Computed values

* Sc4BiSe3 in Fmmm: MS-PBEl electronic DOS in a window of about ±0.4 eV centered on the Fermi energy 0.525 states/eV per atom
* Zr2Si in I4/mcm, Ni_{Si} defect, 1 out of 8: TM (remark: doubtful: it includes the strain energy of another functional's geometry) substitutional energy 2.3 eV
* β-Ti3Au in Pm-3n, Cd substituting for Au, 1 in 16: GGA-PBEsol electronic DOS in a window of about ±0.4 eV centered on the Fermi energy 1.044 states/eV per atom
* PbCdSn2S4 in Pm, nanosheet, thickness 1 layer: r2SCAN+rVV10 average nearest-neighbor distance ⟨dNN⟩ 2.671 Å, thickness excluding van der Waals radii 8.257 Å
* AgSnCl3 in R-3, (0001) surface, 12.0 Å film: r²SCAN ionization potential 6.9 eV
* Ca3Mg4 in P6_3/m: MEAM (force field) (remark: without LO-TO splitting) highest-frequency Γ mode without LO–TO splitting 213 cm-1
* MgMn5Se6 in P-62m: SevenNet-0 (machine-learned potential) volume per atom 24 A^3/atom
* Sc4Rh2CoPd in R-3m, Co_{Pd}^{0} defect, 32-atom simulation cell, with respect to the elemental phases: r²SCAN (remark: doubtful: the cells may be in different spin or electronic states, so their differences needn't come from the stated change) formation energy E_f 0.2 eV